At the HSE06 ΔSCF on r2SCAN+rVV10 geometries level, a surface Hf atom (bonded to 3 O and 3 F, and to C of the adsorbate; 2.7 Å below the adsorbate-free surface's top heavy atom) beside intact adsorbed CO on a-HfO₂ with F coverage of 6.7 nm⁻² (at a coverage of 0.84/nm²) (remark: its lab check passed, but had no case like this; one small patch, and a learned potential made the glass; the surface is metastable, as it has a lower form; its calibration, in a metal, may not carry over; less sure for a transition metal in a compound) shows a BE(Hf 4f7/2) relative to E_vac of the surface prior to adsorption (single-line experimental calibration) of 22.71 eV.